Simulation summary

crystal	space group	system	functional	remark	result
first transition state in the aqueous cleavage of the Ga-N bond of [Ga(OH)3-NH2]⁻ (a cluster model of GaN in an alkali) by HCl	-	3 further explicit waters, etchant at 1 mol/L, its parts already together, a path on which the metal first binds the new group; at this point: Ga-Cl forms	B3LYP-D4/C-PCM	-	distance between the central Ga and the leaving N 2.009 angstrom; modulus of the imaginary frequency ω<sub>i</sub> 44 cm-1; incipient Ga–Cl bond length 3.322 angstrom; angle of the bond being formed to the leaving-group bond 165 °
InGaZnO<sub>4</sub> (amorphous)	-	Zn atom (bonded to 4 O; 3.74 Å from the defect) at an O vacancy holding one H (charge +1; as H on metal; the missing O was bonded to 1 In, 1 Ga and 1 Zn; nearest metals Ga at 1.8 Å, Zn at 2.1 Å, In at 2.4 Å, Zn at 3.0 Å and Ga at 3.5 Å)	r2SCAN	not checked against measurements; a learned potential made the glass; includes a lasting rearrangement of the glass; without the cell's charged background, about 0.2 eV higher per unit of positive charge; with the core hole its sign may differ	Zn 1s binding energy shift without final-state effects, relative to the Zn average in the defect-free film 0.26 eV; Zn 1s binding energy shift without final-state effects, relative to the same atom in the absence of the defect 0.25 eV
gas-phase ion-pair formation e⁻ + Mo(EtCp)2H2 → Mo(EtCp)2H⁺ + H⁻ + e⁻	-	-	ωB97M-V//ωB97X-D3(BJ)	not checked against measurements; a ground state's spin is unsure	0 K thermochemical threshold energy 7.81 eV
gaseous Al(C2H5)2F	-	10 Pa in 100 Pa of N2	unimolecular rate theory on ωB97M(2)//PBE0-D3(BJ)	the same calculation in ωB97M-V missed its lab check on main-group rates	log10(total rate constant/s⁻¹) for single-step unimolecular thermal decomposition at 100 °C -8.8; log10(total rate constant/s⁻¹) for single-step unimolecular thermal decomposition at 200 °C -4.3; log10(total rate constant/s⁻¹) for single-step unimolecular thermal decomposition at 300 °C -1.3; log10(total rate constant/s⁻¹) for single-step unimolecular thermal decomposition at 400 °C 0.9; temperature for a total one-step unimolecular decomposition rate of 0.01 s⁻¹ 270 °C
anatase-type TiO<sub>2</sub> doped with 1 Ti-site Be and 2 O-site F per 8 formula units	-	lowest arrangement found, stress-free	r²SCAN+rVV10	this method missed its lab check; these methods wrongly put other TiO2 phases below rutile	relative energy (rutile = 0) 38.1 meV per formula unit
Ti(NH)Cl<sub>3</sub>* → Ti(NH)Cl<sub>2</sub>* + Cl* on N/Ti-terminated TiN(100)	-	-	rev-vdW-DF2	this method missed its lab check	barrier height from the adsorbed reactant to the transition state 0.86 eV
H-Si(110) surface with each top Si atom singly terminated	-	etch step (*Si)(*SiH)SiH2 + H(g) → (*SiH)SiH3 + *Si• (H• breaking the Si-Si back bond; once the site has reacted with 1 H2), 1.25 nm² cell	r²SCAN+rVV10	-	zero-point energy correction to the reaction energy relative to the separated reactants 0.19 eV
PF<sub>3</sub> overlayer on RhAl(110) with both Al and Rh exposed	-	1.01 nm² cell	rev-vdW-DF2	-	WF at 1.0 per nm² 5.18 eV; layer-averaged Bader charge of the adsorbates at a surface density of 1.0 nm⁻² -0.03 e; WF at 2.0 per nm² 5.25 eV; layer-averaged Bader charge of the adsorbates at a surface density of 2.0 nm⁻² -0.02 e; WF at 3.0 per nm² 5.28 eV; layer-averaged Bader charge of the adsorbates at a surface density of 3.0 nm⁻² -0.01 e
non-crystalline In–Ga–Zn oxide with [In]:[Ga]:[Zn] = 3:1:2	-	Zn atom (neighbours O at 1.95, 1.99, 2.00, 2.07 and 2.46 Å; nearest metal Ga at 2.94 Å; 2.47 Å from the defect) at interstitial H (charge +1; as a hydroxyl; nearest metals Zn at 2.5 Å, Ga at 2.5 Å, In at 2.6 Å, In at 2.8 Å and In at 2.9 Å)	HSE06 ΔSCF on r²SCAN geometries	not checked against measurements; a learned potential made the glass; without the cell's charged background, about 0.2 eV higher per unit of positive charge	Zn 2p core-level binding energy shift relative to the Zn average in the defect-free film 0.39 eV
nickel monosilicide	Pnma	unsupported (001) film with a thickness of 0.84 nm, made, 12 atomic layers, both faces Si-terminated and cut 0.59 Å above the next Ni layer, with 5.9 N atoms/nm² adsorbed in an ordered layer on the top face, 300 K, current along [010]	r2SCAN	not checked against measurements	ballistic conductance per width G/W at -0.2 eV relative to the Fermi level 6.82 G₀/nm; ballistic conductance per width G/W at -0.1 eV relative to the Fermi level 7.13 G₀/nm; ballistic conductance per width G/W at +0.1 eV relative to the Fermi level 6.82 G₀/nm; ballistic conductance per width G/W at +0.2 eV relative to the Fermi level 6.83 G₀/nm
pristine (110) facet of Mo	-	ordered monolayer of the phosphonic acid C8H19O3P (R-PO(OH)2 → RPO3* + H2, R = octyl), 4.09 molecules per nm², 2 per cell	optB88-vdW on rev-vdW-DF2 geometries	not checked against measurements	average reaction energy per adsorbate (uncoated surface and gas as reference, negative = favourable) -4.24 eV
Hf<sub>0.5</sub>Zr<sub>0.5</sub>O<sub>2</sub> (polar orthorhombic, No. 29) doped with Gd on 6.25% of cation sites and F on 3.12% of anion sites	-	stress-free, one quasi-random Hf15Zr15Gd2O62F2 cell, uniform polarization reversal with oxygen crossing the cation planes, through Pbcm	r2SCAN	not checked against measurements	ferroelectric switching energy barrier 150.5 meV per formula unit; energy of the switched state relative to the initial state, with the dopant sites unchanged 0.9 meV per formula unit; ferroelectric polarization P<sub>s</sub> along c, half of the total reversal 2P_s 66.3 μC/cm2
(111) slab in vacuum with 5 cation layers cleaved from bulk cubic ZrO<sub>2</sub> (space group P-43m)	-	bare, held to its symmetry	one-shot HSE06 on r²SCAN+rVV10 orbitals and geometries	not checked against measurements; keeps its phase only while its symmetry is held; the k-mesh can miss a band edge	ionization energy of the surface with the higher vacuum level 7.79 eV; IE (lower-E<sub>vac</sub> face) 7.72 eV; electron affinity χ on the side with the higher vacuum level 2.42 eV; electron affinity χ at the face with the lower vacuum level 2.34 eV; calculated energy gap (counting any surface states) 5.37 eV
amorphous Ga-Zn oxide (Ga:Zn = 1:2)	-	O vacancy holding one H (charge 0; as H on metal; the missing O was bonded to 2 Ga and 1 Zn; nearest metals Zn at 1.9 Å, Ga at 2.0 Å, Ga at 2.0 Å, Zn at 2.5 Å and Ga at 3.3 Å)	HSE06 on r²SCAN geometries	not checked against measurements; a learned potential made the glass; it may ionize in a larger cell; this form is never the stable one in HSE06	overall ESR hyperfine broadening from In, Ga and H nuclei (standard deviation σ) 98.8 mT; rms EPR linewidth ΔB<sub>rms</sub> (whole pattern, In, Ga and H hyperfine structure, top-contributing nucleus left out) 16.8 mT; spin participation number divided by the number of atoms in the cell (N ≈ 160) 0.035
K<sub>2</sub>Cu<sub>5</sub>Te<sub>5</sub>	Cmcm	r2SCAN structure, axes a < b < c	PBEsol	without dispersion, so weakly bound layers or chains may lie too far apart	average Fermi velocity 5.21 ×10⁵ m/s
amorphous indium zinc oxide with an atomic In:Zn ratio of 2:1	-	O atom (bonded to 3 In at 2.08 to 2.14 Å), defect-free, quenched sample 2	r²SCAN with semicore states	such values missed their lab check; a learned potential made the glass	NQCC C_Q for ¹⁷O 3.91 MHz
titanium disilicide	Fddd	In diffusion via vacancies, on Si's site, paired with a vacancy of Si, axes a < b < c, rich limits set by the pure elements or spontaneous vacancies, ignoring other compounds	r2SCAN	this method missed its lab check; diffusion in real samples may be far faster	E<sub>a</sub> for diffusion, equilibrium c<sub>v</sub>, Ti-rich 2.11 eV; E<sub>a</sub> for diffusion, equilibrium c<sub>v</sub>, Si-rich 2.91 eV
monoclinic HfO2	P21/c	interstitial C, net spin 0 μB at charge +4 and 1 μB at charge +3, in a metastable form at charge +4	r2SCAN	one charge is never the lowest (negative U); other motions may carry the capture; such barriers missed their lab check, and real ones can be far lower	nonradiative electron capture barrier in the Marcus approximation, charge state +4 before capture 0.11 eV
wurtzite aluminum nitride	-	Al on the N site (Al<sub>N</sub>), charge -1, spin 1/2, about Cs symmetry	r²SCAN on HSE06 geometries	-	total aluminum spin population 0.73 electrons; total nitrogen spin population 0.27 electrons
gas-phase reaction SiH3(OPh) → SiH2 + phenol	-	-	r²SCAN-D4//PBE0-D3(BJ)	not checked against measurements; the saddle lies below the separated products	enthalpy of activation, ΔH‡, at T = 298 K for one step 310.8 kJ mol⁻¹
isolated neutral Co–Lu diatomic system	-	lowest electronic state found	scalar-relativistic r²SCAN	-	ε<sub>HOMO</sub>(R = 1.3 Å) -3.56 eV; ε<sub>HOMO</sub>(R = 1.4 Å) -3.69 eV; ε<sub>HOMO</sub>(R = 1.5 Å) -3.82 eV; ε<sub>HOMO</sub>(R = 1.6 Å) -3.96 eV; ε<sub>HOMO</sub>(R = 1.8 Å) -3.60 eV; ε<sub>HOMO</sub>(R = 2 Å) -3.55 eV
amorphous MoO3 with 4.1 OH per nm² (a model of molybdenum's native oxide), carrying the product of O-H* + MoO2Cl2 → O-MoO2Cl* + HCl	-	H2 adsorbed, 1.46 nm² cell	optB88-vdW//r²SCAN+rVV10	not checked against measurements; one patch of a glass that a learned potential made; the precursor's own reaction is doubtful	energy of molecular adsorption, with negative values meaning bound -0.06 eV
unsupported 2-cation-layer (001) slab cleaved from ferroelectric o-Hf<sub>0.5</sub>Zr<sub>0.5</sub>O<sub>2</sub> (Pca21)	-	polar axis c, Hf and Zr in alternate planes, with 2 H2O taken up on each face per 26 Å² cell	r²SCAN on r²SCAN+rVV10 geometries	not checked against measurements	ΔE<sub>bulk</sub> of the parent phase relative to the m-phase (P21/c) 55.3 meV per cation
one Ne atom on free-standing monolayer h-BN with a four-atom hole (one N and its three neighbours) whose 6 rim atoms each carry one H	-	in its physisorption well	r²SCAN+rVV10	-	distance from the midplane of the sheet 2.11 angstrom; lateral distance from the defect center 1.03 angstrom; net Bader charge of neon -0.01 e; nearest-neighbor distance from guest Ne to sheet H 2.45 angstrom; maximum displacement of the membrane atoms 0.03 angstrom; total spin magnetic moment 0.00 μB